Simulation summary

Task: estimate the HSE06 on r²SCAN geometries result for a Zn atom (bonded to 4 O; 3.47 Å from the defect) at an O vacancy holding one H (charge -1; as H on metal; the missing O was bonded to 1 In and 3 Zn; nearest metals Ga at 1.5 Å, In at 1.8 Å, Zn at 2.5 Å, Zn at 2.6 Å and Zn at 3.3 Å) in amorphous In-Ga-Zn-O (In:Ga:Zn = 1:1:4) (remark: such values missed their lab check; a learned potential made the glass; metals trap two of the electrons, and in HSE06 such forms are almost never as stable as charge +1; the sign means little, as η is near 1).
Answer: QCC C_Q for Zn-67 17.7 MHz

Q: What does r2SCAN meta-GGA give for an H atom (neighbours Ga at 1.66 Å (which has 3 O), In at 1.92 Å (5 O); nearest O at 2.65 and 2.83 Å) at an O vacancy holding one H (charge +1; as H on metal; the missing O was bonded to 2 In and 1 Ga; nearest metals Ga at 2.0 Å, In at 2.1 Å, In at 2.7 Å, Ga at 3.0 Å and Zn at 3.3 Å) in amorphous InGaZnO4 of low density (5.53 g/cm³) (remark: such values missed their lab check, which had only other elements; a learned potential made the glass)?
A: The ²H NMR quadrupolar coupling parameter C_Q is 0.066 MHz and the EFG asymmetry parameter η is 0.37.

Q: What does PBEsol + Landauer transport give for O at the asymmetric 35.4° grain boundary (1 -4 1)/(-11 -4 5) (Σ27) in fcc Cu (lowest arrangement found, 4.92 solute atoms per nm²) (remark: the same calculation in r2SCAN missed its lab check on pure metals' clean boundaries; the solute changed the boundary's structure; a lower structure may exist)?
A: The ΔγGB (specific resistance change from the clean GB) is 0.554 fΩ m², the area-normalized resistance is 0.721 fΩ m², the R̄ is 45.0 % and the areal Landauer conductance is 0.6236 ×10¹⁵ S/m².

Q: What does ωB97M-V//ωB97X-D3(BJ) give for the gas-phase reaction HfI4 + Si(NH2)3 → HfI3 + SiI(NH2)3 (second reactant: a molecular model of a K centre, which is a threefold Si with an unpaired electron; surface modeled: silicon nitride) (remark: another of the model's groups binds in the highest saddle, which may lie too low)?
A: The Eckart tunneling coefficient of the highest-lying transition state at 100 °C is 1, the Eckart tunneling coefficient of the highest-lying transition state at 200 °C is 1, the Eckart tunneling coefficient of the highest-lying transition state at 300 °C is 1 and the Eckart tunneling coefficient of the highest-lying transition state at 400 °C is 1.

Task: estimate the CCSD(T)//ωB97X-D3(BJ) result for the dissociative ionization channel Mn(allyl)(g) + e⁻ → Mn(g) + allyl⁺(g) + 2 e⁻ (remark: not checked against measurements).
Answer: thermodynamic threshold energy at 0 K 9.20 eV

Q: What does r²SCAN on r²SCAN+rVV10 geometries give for intact adsorbed CH2 on H/Ru(0001) (1 ML, fcc hollow) (coverage 0.99 per nm²) (remark: a bond of the surface opens)?
A: The WF after adsorption is 4.62 eV.

Q: What does transition-state theory on HSE06-D3(BJ)//r²SCAN+rVV10 with a CCSD(T) cluster correction give for the etch step (*N)SiF3 + H2O(g) → *NH + SiF3(OH)(g) (H2O breaking the last Si-N back bond; once the site has reacted with 2 HF; the site also has a dative bond to *NH2) on NH2/NH-terminated a-Si3N4 (4.3 NH2 nm⁻², 4.3 NH nm⁻²) (at the Si that starts bonded to F at 1.61, F at 1.61, F at 1.63, N at 1.73 and N at 2.15 Å, whose 1.73 Å bond breaks, 1.16 nm² cell) (remark: r2SCAN+rVV10 missed its lab check on barriers; its edge-sharing tetrahedra may be unusually reactive; one patch of a glass that a learned potential made; one site of one small amorphous model; the surface is metastable, as it has a lower form)?
A: The common logarithm of the rate in s⁻¹ per empty site for crossing the barrier from the gas at 1 Torr and 25 °C is -14.4, the common logarithm of the rate in s⁻¹ per empty site for crossing the barrier from the gas at 1 Torr and 250 °C is -7.7, the common logarithm of the rate in s⁻¹ per empty site for crossing the barrier from the gas at 1 Torr and 600 °C is -4.0, the log10(k/s⁻¹) for barrier crossing from the adsorbed state at 25 °C is -10.1, the log10(k/s⁻¹) for barrier crossing from the adsorbed state at 250 °C is -1.1 and the log10(k/s⁻¹) for barrier crossing from the adsorbed state at 600 °C is 3.6.

Task: estimate the HSE06 on r²SCAN geometries result for zinc interstitial at the Lomer edge dislocation in silicon (Si) (space group Fd-3m) (Burgers vector 1/2⟨110⟩, line along ⟨110⟩, glide plane (001), core structure: 5/7 ring, one defect per 15.4 Å of line) (remark: not checked against measurements; the crystal between the cell's cores is strongly sheared).
Answer: stable q (core site, EF − EV = Eg/2) 0.00 e, most stable charge state in the bulk with the Fermi level at mid-gap 1 e, charge transition level ε(+2/+1) in the bulk, relative to the VBM 0.34 eV and charge transition level ε(+1/0) in the bulk, relative to the VBM 0.74 eV